Computed values

We ran PBEsol on a thin (110)-oriented layer of CaLa<sub>4</sub>Au<sub>5</sub> (about 10 Å thick ({110} on the underlying cubic axes), with Li for the outermost Ca) and found that its WF is 2.86 eV. We ran r2SCAN on a thin (110)-oriented layer of Nb<sub>8</sub>Pt (about 14 Å thick, with Mo for the outermost Nb) and found that its WF is 4.74 eV. We ran r2SCAN on the (110) surface of Rh<sub>2</sub>CoSe<sub>6</sub> [C2/m, #12] (10.7 Å film) and found that its WF is 5.42 eV. We ran rev-vdW-DF2 on the (0001) surface of La<sub>2</sub>Pd<sub>6</sub>P [R-3m, #166] (17.0 Å film) and found that its WF is 4.42 eV.